Computed values

amorphous MoO$_{3}$ surface bearing 4.1 OH groups per square nanometer, a model of the native oxide on Mo metal, tetrakis(dimethylamido)hafnium adsorbed on a full inhibitor layer of (dimethylamino)trimethylsilane (bound by SiMe3(NMe2) + H* → SiC3H9* + C2H7N; 2.7 per nm²), 1.46 nm² cell by transition-state theory on HSE06-D3(BJ)//r2SCAN+rVV10 (remark: not checked against measurements; one patch of a glass that a learned potential made; with estimated vibrations) → Arrhenius parameter E$_{a}$ of molecular desorption at 250 °C 0.76 eV, log10[k$_{des}$,mol (s⁻¹)] at 150 °C 10.0, log10[k$_{des}$,mol (s⁻¹)] at 250 °C 11.8, log10[k$_{des}$,mol (s⁻¹)] at 350 °C 12.9
dehydrated surface of amorphous SiO$_{2}$ bearing strained, exposed Si centers and 1.4 free OH groups per square nanometer, MoO2Cl2 adsorbed on a full inhibitor layer of (dimethylamino)trimethylsilane (bound by SiMe3(NMe2) → SiC3H9* + C2H6N*; 0.7 per nm²), 1.45 nm² cell by transition-state theory on rev-vdW-DF2//r2SCAN+rVV10 (remark: not checked against measurements; one patch of a glass that a learned potential made; the slab has a lower form; with estimated vibrations) → Arrhenius parameter E$_{a}$ of molecular desorption at 400 °C 0.60 eV, log10[k$_{des}$,mol (s⁻¹)] at 250 °C 10.6, log10[k$_{des}$,mol (s⁻¹)] at 400 °C 11.9, log10[k$_{des}$,mol (s⁻¹)] at 550 °C 12.7
clean Cu(111), tricarbonyl(trimethylenemethane)ruthenium adsorbed on a full inhibitor layer of hexafluoroacetylacetone (enol) (bound by Hhfac → C5HO2F6* + ½ H2; 2.7 per nm²), less one molecule per cell,, 1.48 nm² cell by transition-state theory on r2SCAN+rVV10 (remark: not checked against measurements; the inhibitors move aside, over an unknown barrier; with estimated vibrations) → Arrhenius parameter E$_{a}$ of molecular desorption at 250 °C 1.32 eV, log10 of the frequency factor for molecular desorption in s⁻¹ at 250 °C 17.6, log10[k$_{des}$,mol (s⁻¹)] at 150 °C 1.9, log10[k$_{des}$,mol (s⁻¹)] at 250 °C 4.9, log10[k$_{des}$,mol (s⁻¹)] at 350 °C 6.9
clean TiN(100), pyrrole adsorbed, 1.16 nm² cell by transition-state theory on r2SCAN+rVV10 (remark: not checked against measurements) → Arrhenius parameter E$_{a}$ of molecular desorption at 250 °C 0.69 eV, log10 of the frequency factor for molecular desorption in s⁻¹ at 250 °C 16.1, log10[k$_{des}$,mol (s⁻¹)] at 150 °C 7.8, log10[k$_{des}$,mol (s⁻¹)] at 250 °C 9.4, log10[k$_{des}$,mol (s⁻¹)] at 350 °C 10.5, log10[k$_{des}$,mol (s⁻¹)] at 450 °C 11.2
clean W(110), Mo(CO)6 adsorbed on a full inhibitor layer of 1,3-dimethylimidazol-2-ylidene (bound by IMe → C5H7N2* + ½ H2; 3.4 per nm²), less one molecule per cell,, 1.48 nm² cell by transition-state theory on optB88-vdW//r2SCAN+rVV10 (remark: not checked against measurements; the adsorbed molecule has taken so much charge that it has all but reacted; with estimated vibrations) → Arrhenius parameter E$_{a}$ of molecular desorption at 250 °C 3.57 eV, log10[k$_{des}$,mol (s⁻¹)] at 150 °C -23.0, log10[k$_{des}$,mol (s⁻¹)] at 250 °C -14.9, log10[k$_{des}$,mol (s⁻¹)] at 350 °C -9.4
amorphous Si2N2O with 1.7 NH2, 3.4 OH and 3.4 NH per nm², PH3 adsorbed, 1.18 nm² cell by transition-state theory on rev-vdW-DF2//r2SCAN+rVV10 (remark: not checked against measurements; one patch of a glass that a learned potential made; the slab has a lower form) → Arrhenius parameter E$_{a}$ of molecular desorption at 250 °C 0.19 eV, log10[k$_{des}$,mol (s⁻¹)] at 150 °C 12.1, log10[k$_{des}$,mol (s⁻¹)] at 250 °C 12.6, log10[k$_{des}$,mol (s⁻¹)] at 350 °C 12.9, log10[k$_{des}$,mol (s⁻¹)] at 450 °C 13.0
clean Ru(0001), tricarbonyl(1,3-cyclohexadiene)ruthenium adsorbed on a full inhibitor layer of (dimethylamino)trimethylsilane (bound by SiMe3(NMe2) → SiC5H14N* + ½ H2; 1.9 per nm²), less one molecule per cell,, 1.57 nm² cell by transition-state theory on r2SCAN+rVV10 (remark: not checked against measurements; the inhibitors move aside, over an unknown barrier; with estimated vibrations) → Arrhenius parameter E$_{a}$ of molecular desorption at 250 °C 4.05 eV, log10 of the frequency factor for molecular desorption in s⁻¹ at 250 °C 20.9, log10[k$_{des}$,mol (s⁻¹)] at 150 °C -27.3, log10[k$_{des}$,mol (s⁻¹)] at 250 °C -18.1, log10[k$_{des}$,mol (s⁻¹)] at 350 °C -11.8
OH-terminated amorphous HfO$_{2}$ (6.7 OH nm⁻²), tetrakis(tert-butoxo)hafnium adsorbed, 2.39 nm² cell by transition-state theory on optB88-vdW//r2SCAN+rVV10 (remark: not checked against measurements; one patch of a glass that a learned potential made) → Arrhenius parameter E$_{a}$ of molecular desorption at 250 °C 2.33 eV, log10[k$_{des}$,mol (s⁻¹)] at 150 °C -2.4, log10[k$_{des}$,mol (s⁻¹)] at 250 °C 3.0, log10[k$_{des}$,mol (s⁻¹)] at 350 °C 6.5, log10[k$_{des}$,mol (s⁻¹)] at 450 °C 9.1
a-Si$_{3}$N$_{4}$ with an areal density of 4.3 per nm² for NH$_{2}$ and 4.3 per nm² for NH, MoCl5 adsorbed on a full inhibitor layer of trichloro(propyl)silane (bound by Si(nPr)Cl3 + H* → SiC3H7Cl2* + HCl; 2.6 per nm²), 1.16 nm² cell by transition-state theory on HSE06-D3(BJ)//r2SCAN+rVV10 (remark: not checked against measurements; its electronic state is in doubt; one patch of a glass that a learned potential made; the slab has a lower form; with estimated vibrations) → Arrhenius parameter E$_{a}$ of molecular desorption at 400 °C 0.56 eV, log10[k$_{des}$,mol (s⁻¹)] at 250 °C 11.1, log10[k$_{des}$,mol (s⁻¹)] at 400 °C 12.3, log10[k$_{des}$,mol (s⁻¹)] at 550 °C 13.1
wz-CoO(0001) with 5.7 bridging OH nm⁻², as a model of the native oxide on cobalt, tetrakis(dimethylamido)hafnium adsorbed on a full inhibitor layer of aniline (bound by aniline + OH* → C6H6N* + H2O; 3.6 per nm²), less one molecule per cell,, 1.40 nm² cell by transition-state theory on HSE06-D3(BJ)//r2SCAN+rVV10 (remark: not checked against measurements; with estimated vibrations) → Arrhenius parameter E$_{a}$ of molecular desorption at 250 °C 0.99 eV, log10[k$_{des}$,mol (s⁻¹)] at 150 °C 7.3, log10[k$_{des}$,mol (s⁻¹)] at 250 °C 9.5, log10[k$_{des}$,mol (s⁻¹)] at 350 °C 11.1
hydroxylated m-ZrO$_{2}$($\bar{1}$11) with 4.5 × 10¹⁴ bridging OH/cm², MoCl5 adsorbed on a full inhibitor layer of bis(dimethylamino)dimethylsilane (bound by SiMe2(NMe2)2 + H* → SiC4H12N* + C2H7N; 2.3 per nm²), less one molecule per cell,, 1.33 nm² cell by transition-state theory on HSE06-D3(BJ)//r2SCAN+rVV10 (remark: not checked against measurements; with estimated vibrations) → Arrhenius parameter E$_{a}$ of molecular desorption at 400 °C 3.97 eV, log10[k$_{des}$,mol (s⁻¹)] at 250 °C -20.5, log10[k$_{des}$,mol (s⁻¹)] at 400 °C -11.9, log10[k$_{des}$,mol (s⁻¹)] at 550 °C -6.5
clean Co(0001), tetrakis(dimethylamido)hafnium adsorbed on a full inhibitor layer of 3-hexyne (bound by hexyne → C6H9* + ½ H2; 3.4 per nm²), less one molecule per cell,, 1.47 nm² cell by transition-state theory on optB88-vdW//r2SCAN+rVV10 (remark: not checked against measurements; with estimated vibrations) → Arrhenius parameter E$_{a}$ of molecular desorption at 250 °C 0.93 eV, log10[k$_{des}$,mol (s⁻¹)] at 150 °C 8.0, log10[k$_{des}$,mol (s⁻¹)] at 250 °C 10.2, log10[k$_{des}$,mol (s⁻¹)] at 350 °C 11.6
bare Mo(110), methoxo(methyl)bis(methylcyclopentadienyl)hafnium adsorbed, 1.12 nm² cell by transition-state theory on r2SCAN+rVV10 (remark: crowded by its periodic images; the adsorbed molecule has a nearly broken bond) → Arrhenius parameter E$_{a}$ of molecular desorption at 250 °C 2.93 eV, log10 of the frequency factor for molecular desorption in s⁻¹ at 250 °C 21.1, log10[k$_{des}$,mol (s⁻¹)] at 150 °C -13.9, log10[k$_{des}$,mol (s⁻¹)] at 250 °C -7.2, log10[k$_{des}$,mol (s⁻¹)] at 350 °C -2.7, log10[k$_{des}$,mol (s⁻¹)] at 450 °C 0.6
clean Pt(111), MoCl5 adsorbed on a full inhibitor layer of (dimethylamino)trimethylsilane (bound by SiMe3(NMe2) → SiC5H14N* + ½ H2; 1.8 per nm²), less one molecule per cell,, 1.67 nm² cell by transition-state theory on r2SCAN+rVV10 (remark: not checked against measurements; with estimated vibrations) → Arrhenius parameter E$_{a}$ of molecular desorption at 400 °C 3.63 eV, log10 of the frequency factor for molecular desorption in s⁻¹ at 400 °C 18.2, log10[k$_{des}$,mol (s⁻¹)] at 250 °C -16.8, log10[k$_{des}$,mol (s⁻¹)] at 400 °C -9.0, log10[k$_{des}$,mol (s⁻¹)] at 550 °C -4.1
OH-terminated amorphous TiO$_{2}$ (4.1 OH nm⁻²), tricarbonyl(trimethylenemethane)ruthenium adsorbed on a full inhibitor layer of trimethoxy(propyl)silane (bound by Si(nPr)(OMe)3 + H* → SiC5H13O2* + CH4O; 2.0 per nm²), 1.46 nm² cell by transition-state theory on HSE06-D3(BJ)//r2SCAN+rVV10 (remark: not checked against measurements; one patch of a glass that a learned potential made; with estimated vibrations) → Arrhenius parameter E$_{a}$ of molecular desorption at 250 °C 0.59 eV, log10[k$_{des}$,mol (s⁻¹)] at 150 °C 10.5, log10[k$_{des}$,mol (s⁻¹)] at 250 °C 11.9, log10[k$_{des}$,mol (s⁻¹)] at 350 °C 12.8
Cu2O(100) with 5.6 bridging OH per nm² (a model of copper's native oxide), MoO2Br2 adsorbed, 1.43 nm² cell by transition-state theory on rev-vdW-DF2//r2SCAN+rVV10 (remark: not checked against measurements; an electron probably moves on adsorption; its electronic state is in doubt) → Arrhenius parameter E$_{a}$ of molecular desorption at 250 °C 0.80 eV, log10[k$_{des}$,mol (s⁻¹)] at 150 °C 8.1, log10[k$_{des}$,mol (s⁻¹)] at 250 °C 10.0, log10[k$_{des}$,mol (s⁻¹)] at 350 °C 11.2, log10[k$_{des}$,mol (s⁻¹)] at 450 °C 12.1
clean TiC(100), MoCl5 adsorbed, 1.21 nm² cell by transition-state theory on r2SCAN+rVV10 (remark: not checked against measurements) → Arrhenius parameter E$_{a}$ of molecular desorption at 250 °C 4.25 eV, log10 of the frequency factor for molecular desorption in s⁻¹ at 250 °C 19.4, log10[k$_{des}$,mol (s⁻¹)] at 150 °C -31.3, log10[k$_{des}$,mol (s⁻¹)] at 250 °C -21.5, log10[k$_{des}$,mol (s⁻¹)] at 350 °C -15.0, log10[k$_{des}$,mol (s⁻¹)] at 450 °C -10.3
O-Ru(EtCp)* on amorphous Ta$_{2}$O$_{5}$ (4.7 OH nm⁻²) formed from Ru(EtCp)2 and O-H* by EtCpH elimination, H2 adsorbed, 1.27 nm² cell by transition-state theory on rev-vdW-DF2//r2SCAN+rVV10 (remark: not checked against measurements; one patch of a glass that a learned potential made; the adsorbed molecule has a nearly broken bond; the slab has a lower form) → Arrhenius parameter E$_{a}$ of molecular desorption at 250 °C 0.29 eV, log10[k$_{des}$,mol (s⁻¹)] at 150 °C 12.1, log10[k$_{des}$,mol (s⁻¹)] at 250 °C 12.8
amorphous Al2O3 with 7.2 OH per nm², Mo(CO)6 adsorbed on a full inhibitor layer of benzotriazole (bound by benzotriazole + OH* → C6H4N3* + H2O; 3.6 per nm²), 1.11 nm² cell by transition-state theory on rev-vdW-DF2//r2SCAN+rVV10 (remark: not checked against measurements; one patch of a glass that a learned potential made; the slab has a lower form; with estimated vibrations) → Arrhenius parameter E$_{a}$ of molecular desorption at 250 °C 0.37 eV, log10[k$_{des}$,mol (s⁻¹)] at 150 °C 12.0, log10[k$_{des}$,mol (s⁻¹)] at 250 °C 12.8